DFT results

tetragonal Pd<sub>2</sub>LaSbP (P4/nmm, #129) by PET-OMat-S (machine-learned potential) -> V/N 20.7 Å³/atom
monoclinic AgAuSnO<sub>2</sub> (silver gold tin oxide) (C2/c, #15) by PBEsol -> V/N 16.3 Å³/atom
HfTiS4 (P-6m2), 1 + 1 superlattice by r2SCAN+D3(BJ) -> V/N 20.7 Å³/atom
ZrSnSi2O8 (P2/c), 2 + 2 superlattice by rigid-ion Morse (force field) -> V/N 10.0 Å³/atom